DFT results

PBE0-D3(BJ) run on gaseous Ge(Me-amd)2, Me-amd: N,N'-dimethylacetamidinato finished: dipole moment = 2.32 D, HOMO energy level = -5.43 eV, calculated E_LUMO − E_HOMO = 5.15 eV, zero-point energy (ZPE) = 686.4 kJ/mol, standard absolute molar entropy, 298 K = 583 J/(mol K), calculated harmonic wavenumber of the strongest IR absorption band = 1625 cm⁻¹
optB88-vdW//rev-vdW-DF2 run on the reaction CO* → C* + O* on Ru(10-15) precovered with 8.9 CO per nm², 1.35 nm² cell (remark: the same calculation in rev-vdW-DF2 missed its lab check on clean surfaces' barriers; the layer rearranges into a higher form than its reference, and a lower one may exist; the search may have missed a lower arrangement of the layer) finished: activation energy from the adsorbed reactant = 1.12 eV, reverse activation barrier from the separately adsorbed products = 0.99 eV, transition-state energy relative to that on the clean surface, both referenced to the gas phase = 0.75 eV
rev-vdW-DF2 run on the reaction Al(C2H5)3* + TiBr4* → Al(C2H5)3Br* + TiBr3* on Al-terminated Al3Ti(110) (remark: the program warned about an electronic state; the saddle is only one stage's, and another may be higher; DFT didn't follow the whole path; a reactant or product has no intact minimum) finished: titanium-bromine distance in the activated complex (bond being broken) = 3.30 Å, TS Al···Br distance (bond formation) = 2.76 Å, abs(ν_imag) at the TS, rigid slab = 33 cm⁻¹, total net Bader charge of the adsorbed species in the TS geometry = -1.76 e
r2SCAN+rVV10 run on hydroxylated monoclinic ZrO₂(1̄11) facet bearing 4.5 bridging OH groups per square nanometer, H2 adsorbed on a full inhibitor layer of (dimethylamino)trimethylsilane (bound by SiMe3(NMe2) + H* → SiC3H9* + C2H7N; 3.0 per nm²), 1.33 nm² supercell finished: shortest H_mol···H_surf contact = 2.75 Å, net Bader charge of the adsorbed molecule = 0.00 e
CCSD(T)//PBE0-D3(BJ) run on gas-phase reaction HfCl2(NH2)2 → HfCl(NH2)2 + Cl (remark: not checked against measurements) finished: bond dissociation enthalpy, ΔH_298 = 515.0 kJ/mol
r2SCAN+rVV10 run on CF₂ on 1 ML CH₃-capped Si(111) (one CH₃ atop each top Si), molecularly adsorbed at 0.87 per nm² (remark: at best metastable, as a reacted form is lower in r2SCAN+rVV10) finished: deformation energy of the surface = 0.00 eV, distortion energy of the adsorbate, E_dist,ads = 0.00 eV, interaction energy between the deformed adsorbate and the deformed surface = -0.16 eV, nonlocal dispersion component of E_ads = -0.09 eV, ΔZPVE upon adsorption = 0.02 eV, top harmonic vibrational wavenumber of the adsorbate = 1202 cm⁻¹
HSE06 hybrid DFT run on m-HfO₂, Hg replacing Hf (Hg(Hf)), most stable geometry for each charge state (remark: not checked against measurements) finished: relaxation volume ΔV_rel of the -1 charge state, Fermi energy at the valence band edge = 8.3 Å^3, defect relaxation volume in charge state -1 at EF = E_CBM = 8.2 Å^3
r2SCAN meta-GGA run on interstitially incorporated Ru in amorphous W₅₀Si₂₀N₃₀, seeded in the largest open-volume sites and relaxed, site-averaged (remark: not checked against measurements; a learned potential made the glass) finished: solution energy referenced to bulk Ru = 0.23 eV
r2SCAN ΔSCF on r2SCAN+rVV10 geometries run on bare W(110), surface W atom (bonded to 10 W, and to S of the adsorbate; level with the adsorbate-free surface's top heavy atom; one of 2 alike) beside reacted SF6 (split into FS (on W) and 5 × F (on W)), coverage 0.88 per nm² (remark: its lab check passed, but had no case like this; other products may be lower) finished: Fermi-referenced W 4f7/2 XPS binding energy calibrated to a single measured peak = 31.19 eV, W 4f7/2 chemical shift referenced to the substrate's own W 4f7/2 line = -0.20 eV, W 4f7/2 CLS in the initial-state approximation, relative to the substrate peak = -0.09 eV, final-state (screening) contribution to the W 4f7/2 binding energy shift from the substrate line = -0.11 eV
one-shot HSE06 on r2SCAN+rVV10 orbitals and geometries run on free-standing (101) slab of tetragonal (P42/nmc) ZrO₂ with 6 cation layers, indexing cell: 3.6 × 3.6 × 5.2 Å, surfaces: bare, defects per 45 Å² cell: 2 La_Zr and 1 V_O, dopant position: second cation layer (remark: not checked against measurements; the doped film is only metastable) finished: solution energy (hexagonal La₂O₃ consumed, monoclinic ZrO₂ formed) = -0.417 eV per La
PBE0-D3(BJ)//ωB97X-D3(BJ) run on gaseous PH(NH2), name: amidohydridophosphorus (remark: not checked against measurements; a structure keeps a stray imaginary mode) finished: VIE = 7.60 eV, adiabatic ionization energy (AIE) = 7.52 eV, electron affinity (adiabatic) = 0.44 eV
CCSD(T)//ωB97X-D3(BJ) run on loss of H⁻ from AsH₂ on gas-phase electron attachment to leave neutral AsH (remark: not checked against measurements) finished: thermochemical threshold at 0 K = 2.17 eV
r2SCAN+rVV10 run on hydrogen-terminated Ge(110) surface, reaction Si3H8(g) + H* → SiH3* + Si2H6(g) (exchange with a surface group; the two bonds swap partners) at a surface Ge atom, 1.36 nm² surface cell (remark: not checked against measurements) finished: pre-reaction adsorption energy, negative when bound = -0.34 eV, reaction energy after desorption of the gaseous product, relative to the separated reactants = -0.28 eV, reaction energy from separated reactants to adsorbed products, before desorption = -0.55 eV, energy of desorption of the gaseous product = 0.27 eV
r2SCAN-D4//ωB97X-D3(BJ) run on formation of Hf(N(CH₃)₂)3(SiH₃) and HN(CH₃)₂ from Hf(N(CH₃)₂)4 and SiH₄ in the gas phase (remark: not checked against measurements) finished: activation enthalpy ΔH‡ at 298 K for the singlet pathway from isolated reactants = 89.3 kJ/mol
PBEsol ΔSCF on r2SCAN+rVV10 geometries run on pristine Rh(111), Ti atom (bonded to 4 F, and to Rh of the surface) of intact adsorbed TiF4, adsorbed at an areal density of 1.01/nm² (remark: not checked against measurements; less sure for a transition metal in a compound) finished: Ti 2p3/2 binding energy shift relative to Ti bonded to 4 F in gas-phase TiF₄, with the work function of the adsorbate-free surface added = -5.80 eV
HSE06 hybrid DFT run on F interstitial in amorphous In-Zn-O (In:Zn = 1:1), fluoride site at q = -1, bond lengths F–Zn 2.04 and 2.09 Å, F–In 2.16 Å, EF at the CBM, relative to ½F₂ (remark: a learned potential made the glass; not checked against measurements; one site in one model; includes a lasting rearrangement of the glass) finished: charged-state formation energy (q = -1) = -2.96 eV
rev-vdW-DF2 run on one Ru atom on free-standing monolayer 1H-NbS2 with two S vacancies, one in each face and as close as they can be (remark: the same calculation in r2SCAN+rVV10 missed its lab check) finished: binding strength at the deepest site, measured from the isolated atom (positive if bound) = 7.05 eV, penetration transition-state energy vs. free atom = -5.11 eV, most favourable site energy per Ru atom relative to bulk Ru = 0.11 eV, saddle-point energy for Ru permeation through the sheet, relative to bulk Ru = 2.05 eV, energy change from an adatom on the pristine sheet to the most stable site = -1.55 eV, energy at the top of the pass-through path measured from the adatom state on the pristine monolayer = 0.39 eV
DFT-LDA run on h-BN-like AlN with 4.17% B substitution on the cation sublattice, layers constrained to be planar, -3% biaxial strain relative to the wurtzite phase's (0001) plane, one Al₄₆B₂N₄₈ SQS cell (remark: the same calculation in HSE06 missed its lab check) finished: calculated band-gap energy (counting any defect levels) = 4.07 eV
HSE06-D3(BJ)//r2SCAN+rVV10 run on α-cristobalite SiO₂(101) slab terminated by 4.9 single Si–OH groups per nm² of surface, etch step (*O)2Si(OH)2 + H2O(g) + NH3(g) → (*O)Si(OH)3 + *OH + NH3(g) (H2O breaking the Si-O back bond, with NH3 as the proton's relay; once the site has reacted with 1 H2O), 1.63 nm² surface cell (remark: r2SCAN+rVV10 missed its lab check on barriers; a better way to the gas may need less; a higher saddle may lie on the way; the saddle covers only a later part of the step) finished: max(E_later − E_earlier) over all pairs of states on the reaction pathway, desorption included = 1.26 eV
transition-state theory on r2SCAN-D4//PBE0-D3(BJ) run on gas-phase reaction Te(iPr)2 + HF → Te(iPr)F + C3H8 (remark: not checked against measurements; the barrier from the reactants' complex may be much higher) finished: log10(k′/s⁻¹), with k′ the pseudo-first-order rate constant at 100 Pa co-reactant and 200 °C = -17.1, log10(k′/s⁻¹), with k′ the pseudo-first-order rate constant at 100 Pa co-reactant and 300 °C = -13.5, log10(k′/s⁻¹), with k′ the pseudo-first-order rate constant at 100 Pa co-reactant and 400 °C = -10.9
r2SCAN with semicore states run on amorphous InGaZnO4 of low density (5.53 g/cm³), Zn atom (bonded to 4 O at 1.95 to 2.02 Å), defect-free, quenched sample 7 (remark: such values missed their lab check; a learned potential made the glass) finished: ⁶⁷Zn C_Q = 28.9 MHz
r2SCAN+rVV10 run on HfO₂:(Ga,Nb) in the polar Pca2₁ phase, on 12.5% and 12.5% of cation sites respectively, relaxed lattice parameters and positions (zero stress), one Hf₂₄Ga₄Nb₄O₆₄ SQS, no configurational averaging finished: ECN(Ga) = 5.4, d_mean(Ga), bond length = 2.005 Å, ECN(Hf) = 6.5, d_mean(Hf), bond length = 2.115 Å, ECN(Nb) = 6.2, d_mean(Nb), bond length = 2.028 Å
DD-PBE0 run on a-In-Ga-Zn-O (In:Ga:Zn = 1:3:2) containing an O_i defect, site hosting a peroxide anion at net defect charge 0, cation–O distances 1.89 Å (Ga) and 2.13 Å (In) for one atom, 1.93 Å (Ga) and 2.55 Å (In) for the other, electron chemical potential at the CBM, ½O₂ reference state (remark: a learned potential made the glass; not checked against measurements, and a related check on crystals missed; one site in one model) finished: charged-state formation energy (q = 0) = 1.09 eV, charged-state formation energy (q = -2) = -2.32 eV
r2SCAN meta-GGA run on B-doped wurtzite Ga₀.₇₅Sc₀.₂₅N with B on 2.08% of cation sites, relaxed lattice parameters and positions (zero stress), one Ga₃₅Sc₁₂BN₄₈ SQS, no configurational averaging (remark: not checked against measurements) finished: static relative permittivity εr normal to c at constant strain = 10.59, c-axis static dielectric constant, strain-clamped = 12.82
PBEsol ΔSCF on HSE06 geometries run on SiO2 on Si(001) (model 3), Si atom (bonded to 3 Si at 2.37 to 2.42 Å; 1.9 Å from the defect's centre; 3.9 Å into the Si from the interface) at a Si vacancy (charge +1; spin moment 1 μB; 4.8 Å into the Si from the interface) in a stack (remark: atoms' shifts narrowly missed their lab check; one small model of the interface; the frozen core made Si's shifts 12% too large in test molecules) finished: Si 2p binding-energy shift excluding final-state screening, vs. the same atom with no defect = 1.02 eV, screening part of the defect-induced Si 2p core-level shift (same atom, with vs. without the defect) = -0.45 eV
harmonic transition-state theory on r2SCAN+rVV10//rev-vdW-DF2 run on the reaction SiH2Cl2* → SiH2Cl* + Cl* on Si-terminated NbSi2(10-12) (remark: the same calculation in rev-vdW-DF2 missed its lab check on barriers) finished: log10(kf/s⁻¹) at 200 °C = 10.5, log10(kf/s⁻¹) at 300 °C = 10.8, log10(kf/s⁻¹) at 400 °C = 11.1, log10 of the reverse rate coefficient in s⁻¹ per surface site at 300 °C, for unit coverages of the reacting species = 4.2, log10 of the reaction probability per gas-surface collision at 300 °C = 0.0
r2SCAN meta-GGA run on Cu diffusion along the Σ7 (321)[-111] symmetric tilt grain boundary in fcc Al (remark: this method missed its lab check) finished: vacancy-mediated migration barrier of substitutional Cu on Al sites along [1̄11], as an Cu–vacancy pair = 0.86 eV, vacancy-mediated migration barrier of substitutional Cu on Al sites along [14̄5], as an Cu–vacancy pair = 0.91 eV, Em of the Cu interstitial/interstitialcy along [1̄11] = 0.98 eV, Em of the Cu interstitial/interstitialcy along [14̄5] = 0.98 eV
HSE06 hybrid DFT run on hexagonal La₂O₃ (P3̄m1), O vacancy (V(O)), most stable geometry for each charge state (remark: not checked against measurements) finished: lowest principal value of the defect elastic dipole, q = +2, Fermi energy at the valence-band maximum (expansion positive) = 1.4 eV, middle of the three eigenvalues of the elastic dipole P, charge state q = +2, Fermi level pinned at the VBM, P > 0 for expansion = 1.4 eV, largest principal value of the elastic dipole tensor in charge state +2 with the Fermi level at the VBM (positive for lattice expansion) = 3.4 eV
PBEsol on HSE06 geometries run on a-Al₂O₃ on a-InGaZn₄O₇, Sn on Zn's site with added H (charge +3; 3.3 Å into the amorphous InGaZn4O7 from the interface; nearest its centre are O at 1.8 Å, Zn at 2.0 Å and O at 2.0 Å) in a stack (remark: atoms' shifts narrowly missed their lab check; one small model of the interface) finished: initial-state contribution to the defect-induced O 1s binding-energy shift of an atom 1.8 Å from the defect's center = 1.30 eV, initial-state contribution to the defect-induced Zn 2p binding-energy shift of an atom 2.0 Å from the defect's center = 0.98 eV, initial-state contribution to the defect-induced O 1s binding-energy shift of an atom 2.0 Å from the defect's center = 0.84 eV, initial-state contribution to the defect-induced O 1s binding-energy shift of an atom 2.1 Å from the defect's center = 0.76 eV, initial-state contribution to the defect-induced Ga 2p binding-energy shift of an atom 2.1 Å from the defect's center = 0.87 eV, initial-state contribution to the defect-induced O 1s binding-energy shift of an atom 2.4 Å from the defect's center = 1.30 eV
harmonic transition-state theory on RPBE//rev-vdW-DF2 run on surface reaction CH₃N(CH₃)CHO_ads → CH₃N(CH)CH₃_ads + O_ads on single-crystal Cu(111) finished: log10 of the reverse rate coefficient in s⁻¹ per surface site at 300 °C, for unit coverages of the reacting species = 9.8, log10 of the reaction probability per gas-surface collision at 300 °C = -23.6
DD-PBE0 on r2SCAN geometries run on interstitial Sb impurity in carbon-doped silicon oxide (SiCOH) with 2 CH3 per 3 Si, defect charge 0, energetically preferred site of each cell, arithmetic mean over cells (remark: not checked against measurements; the glass is a bond-switching model) finished: solution energy referenced to the isolated Sb atom = -0.12 eV
PBE0-D3(BJ)//ωB97X-D3(BJ) run on the gas-phase dissociative electron attachment e⁻ + CFBr → CBr + F⁻ (remark: not checked against measurements) finished: thermochemical threshold at 0 K = 1.72 eV